Calculated properties

BN [No. 216], O interstitial defect (O_i), N_defect = 1e20 cm^-3, charge state -2, free-carrier scattering omitted / HSE06 (partly with r2SCAN force constants) + T-matrix and Boltzmann transport (remark: the same calculation in r2SCAN missed its lab check on dopants that give free carriers; the defect's scattering is probably a little low) / reduction in lattice thermal conductivity at room temperature 64 % / excess thermal resistivity at room temperature 1.9 m K/kW
cubic diamond (C), substitutional N atom (NC), N_defect = 1e20 cm^-3, charge state -1, free-carrier scattering omitted / HSE06 (partly with r2SCAN force constants) + T-matrix and Boltzmann transport (remark: the same calculation in r2SCAN missed its lab check on dopants that give free carriers; from a small supercell, whose images affect the defect strongly) / reduction in lattice thermal conductivity at room temperature 61 % / excess thermal resistivity at room temperature 0.59 m K/kW
ZnInGaO4 [R3m], As on Zn's site, ordered model, charge +1, no free-carrier scattering, 1e20 defects/cm³, averaged over directions / r2SCAN + T-matrix and Boltzmann transport (remark: this method missed its lab check on dopants that give free carriers; the defect's scattering is probably a little low; the real, disordered material conducts heat much less well; probably a little high, from the phonon mesh) / reduction in lattice thermal conductivity at room temperature 29 % / excess thermal resistivity at room temperature 17 m K/kW
3C-SiC, Mn on the Si site (MnSi), defect density 1e20 cm-3, +1 charge state, 2 unpaired spins, electron-phonon scattering not included / HSE06 (partly with r2SCAN force constants) + T-matrix and Boltzmann transport (remark: the same calculation in r2SCAN missed its lab check on dopants that give free carriers; the defect's scattering is probably a little low; leaves out scattering by the defect's spin or reorientation; may not be converged in the phonon mesh; from a small supercell, whose images affect the defect strongly) / reduction in lattice thermal conductivity at room temperature 48 % / excess thermal resistivity at room temperature 1.7 m K/kW
cubic BAs [No. 216], Ga on the B site (GaB), neutral defects at 1e20 cm⁻³ / r2SCAN + T-matrix and Boltzmann transport (remark: this method missed its lab check) / reduction in lattice thermal conductivity at room temperature 88 % / excess thermal resistivity at room temperature 5.0 m K/kW
bixbyite In2O3 [No. 206], Pd on the In site (PdIn), S6 site of the In sublattice, net charge +1, 1x10^20 defects per cm^3, ignoring scattering by free electrons and holes / HSE06 (partly with r2SCAN force constants) + T-matrix and Boltzmann transport (remark: the same calculation in r2SCAN missed its lab check on dopants that give free carriers; the defect's scattering is probably a little low) / reduction in lattice thermal conductivity at room temperature 4.7 % / excess thermal resistivity at room temperature 3.8 m K/kW
α-Ga2O3 [R-3c], vacancy on O's site, charge +2, no free-carrier scattering, 1e20 defects/cm³, averaged over directions / PBEsol (partly with r2SCAN force constants) + T-matrix and Boltzmann transport (remark: the same calculation in r2SCAN missed its lab check on dopants that give free carriers; the defect's scattering is probably a little low; the change in the bonds probably reaches beyond the atoms calculated; a lower structure may have been missed; this charge state may not be the stable one) / reduction in lattice thermal conductivity at room temperature 14 % / excess thermal resistivity at room temperature 11 m K/kW
α-Al2O3, F on the O site (FO), q = +1, defect density 1×10²⁰ cm⁻³, without phonon-carrier scattering, orientational average / PBEsol (partly with r2SCAN force constants) + T-matrix and Boltzmann transport (remark: the same calculation in r2SCAN missed its lab check on dopants that give free carriers; the defect's scattering is probably a little low) / reduction in lattice thermal conductivity at room temperature 6.3 % / excess thermal resistivity at room temperature 1.9 m K/kW
zinc blende GeSi [No. 216], Ca on the Si site (CaSi), ordered approximant, 1e20 defects/cc, charge state 0, Ca in its relaxed off-site position / r2SCAN + T-matrix and Boltzmann transport (remark: this method missed its lab check; rough, as its electronic state depends on the k-points; the real, disordered material conducts heat much less well; rough, as an atom is too loosely held to be harmonic; sensitive to a small gap between the defect's levels) / reduction in lattice thermal conductivity at room temperature 78 % / excess thermal resistivity at room temperature 28 m K/kW
zinc blende InAs [No. 216], Cu interstitial defect (Cu_i), N_defect = 1e20 cm^-3, charge state +1, free-carrier scattering omitted / HSE06 (partly with r2SCAN force constants) + T-matrix and Boltzmann transport (remark: the same calculation in r2SCAN missed its lab check on dopants that give free carriers; the defect's scattering is probably a little low; rough, as an atom is too loosely held to be harmonic) / reduction in lattice thermal conductivity at room temperature 38 % / excess thermal resistivity at room temperature 23 m K/kW
zinc blende GaP, O on the P site (OP), N_defect = 1e20 cm^-3, charge state +1, free-carrier scattering omitted / HSE06 (partly with r2SCAN force constants) + T-matrix and Boltzmann transport (remark: the same calculation in r2SCAN missed its lab check on dopants that give free carriers; the defect's scattering is probably a little low) / reduction in lattice thermal conductivity at room temperature 68 % / excess thermal resistivity at room temperature 18 m K/kW
zinc blende GaAs, K on the Ga site (KGa), 1×10²⁰ cm⁻³ defects in the -2 charge state, K displaced from the lattice site on relaxation, without phonon–carrier scattering / HSE06 (partly with r2SCAN force constants) + T-matrix and Boltzmann transport (remark: the same calculation in r2SCAN missed its lab check on dopants that give free carriers; the defect's scattering is probably a little low; from a small supercell, whose images affect the defect strongly; rough, as an atom is too loosely held to be harmonic) / reduction in lattice thermal conductivity at room temperature 63 % / excess thermal resistivity at room temperature 37 m K/kW
rutile SnO2 [P42/mnm], interstitial Fe, charge +3, 5 unpaired electrons, no free-carrier scattering, 1e20 defects/cm³, averaged over directions / r2SCAN + T-matrix and Boltzmann transport (remark: this method missed its lab check on dopants that give free carriers; the defect's scattering is probably a little low; leaves out scattering by the defect's spin or reorientation) / reduction in lattice thermal conductivity at room temperature 44 % / excess thermal resistivity at room temperature 17 m K/kW
diamond cubic Si [No. 227], substitutional Se atom (SeSi), 1 × 10²⁰ cm⁻³ defects in the +1 charge state, 1 unpaired electron each, excluding scattering by free carriers / PBEsol (partly with r2SCAN force constants) + T-matrix and Boltzmann transport (remark: the same calculation in r2SCAN missed its lab check on dopants that give free carriers; leaves out scattering by the defect's spin or reorientation; from a small supercell, whose images affect the defect strongly) / reduction in lattice thermal conductivity at room temperature 50 % / excess thermal resistivity at room temperature 7.6 m K/kW
zinc-blende InP [F-43m], Co on In's site, charge -1, 3 unpaired electrons, no free-carrier scattering, 1e20 defects/cm³ / PBEsol (partly with r2SCAN force constants) + T-matrix and Boltzmann transport (remark: the same calculation in r2SCAN missed its lab check on dopants that give free carriers; the defect's scattering is probably a little low; leaves out scattering by the defect's spin or reorientation) / reduction in lattice thermal conductivity at room temperature 44 % / excess thermal resistivity at room temperature 15 m K/kW
β-Si3N4 [P63/m], interstitial H, charge +1, no free-carrier scattering, 1e20 defects/cm³, averaged over directions / PBEsol (partly with r2SCAN force constants) + T-matrix and Boltzmann transport (remark: the same calculation in r2SCAN missed its lab check on dopants that give free carriers; the defect's scattering is probably a little low; this method makes the pure crystal's conductivity far too high; a defect's relative effect may be much too large) / reduction in lattice thermal conductivity at room temperature 14 %
rock salt MgO, Ag on the Mg site (AgMg), N_defect = 1e20 cm^-3, charge state -1, free-carrier scattering omitted / r2SCAN + T-matrix and Boltzmann transport (remark: this method missed its lab check on dopants that give free carriers; the defect's scattering is probably a little low) / reduction in lattice thermal conductivity at room temperature 26 % / excess thermal resistivity at room temperature 6.6 m K/kW
hexagonal GaN, N vacancy, q = +3, defect density 1×10²⁰ cm⁻³, without phonon-carrier scattering, orientational average / PBEsol (partly with r2SCAN force constants) + T-matrix and Boltzmann transport (remark: the same calculation in r2SCAN missed its lab check on dopants that give free carriers; the defect's scattering is probably a little low; a lower structure may have been missed; this charge state may not be the stable one) / reduction in lattice thermal conductivity at room temperature 60 % / excess thermal resistivity at room temperature 6.6 m K/kW
zinc blende BP, O on the P site (OP), 1 × 10²⁰ cm⁻³ neutral defects, each with 1 unpaired spin / r2SCAN + T-matrix and Boltzmann transport (remark: this method missed its lab check; leaves out scattering by the defect's spin or reorientation) / reduction in lattice thermal conductivity at room temperature 49 % / excess thermal resistivity at room temperature 2.0 m K/kW
zinc blende AlAs [No. 216], H interstitial defect (H_i), N_defect = 1e20 cm^-3, charge state -1, free-carrier scattering omitted / HSE06 (partly with r2SCAN force constants) + T-matrix and Boltzmann transport (remark: the same calculation in r2SCAN missed its lab check on dopants that give free carriers; the defect's scattering is probably a little low) / reduction in lattice thermal conductivity at room temperature 59 % / excess thermal resistivity at room temperature 14 m K/kW
diamond-cubic Ge [No. 227], substitutional Mo atom (MoGe), 1×10^20 uncharged defects per cm³, each with 2 unpaired electrons / r2SCAN + T-matrix and Boltzmann transport (remark: this method missed its lab check; leaves out scattering by the defect's spin or reorientation) / reduction in lattice thermal conductivity at room temperature 32 % / excess thermal resistivity at room temperature 7.7 m K/kW
m-ZrO2, H on the O site (HO), 3-fold O site, q = +1, 1e20 cm⁻³ defects, no phonon-carrier scattering, isotropic average / HSE06 (partly with r2SCAN force constants) + T-matrix and Boltzmann transport (remark: the same calculation in r2SCAN missed its lab check on dopants that give free carriers; the defect's scattering is probably a little low; the host's anharmonic force constants fit less well than usual) / reduction in lattice thermal conductivity at room temperature 4.7 % / excess thermal resistivity at room temperature 4.4 m K/kW